Computed values

Q: What does ωB97X-D3(BJ) give for the gas-phase protolysis of the Rh–Cp bond in Rh(CH2CHCHCH2)Cp by CH3SH, giving Rh(CH2CHCHCH2)(CH3S) + CpH?
A: The length of the newly formed Rh–S bond in the first product is 2.24 Å, the MBO(Rh–S) for the new bond in the first product is 0.87, the q_Hirshfeld(Rh) in product 1 is 0.26 e, the length of the newly formed H–C bond in the second product is 1.11 Å and the Mayer bond order (MBO) of the newly formed H–C bond in the second product is 0.92.